Calculated properties

Within DFT (LDA), BaAu$_{2}$Se$_{2}$ [I4/mmm, #139] is found to have a modulus of rigidity (Hill average) of 21.39 GPa, a Hill-averaged Young's modulus of 58.78 GPa, a C$_{11}$ of 109.1 GPa, a C$_{12}$ of 58.52 GPa, a C$_{13}$ of 64.68 GPa and a C$_{33}$ of 106.0 GPa. Within rSCAN, ordered Sc$_{0.5}$In$_{0.5}$N [P4/mmm, #123] is found to have a modulus of rigidity (Hill average) of 126.8 GPa, a Hill-averaged Young's modulus of 313.9 GPa, a C$_{11}$ of 396.9 GPa, a C$_{12}$ of 76.40 GPa and a C$_{13}$ of 133.0 GPa.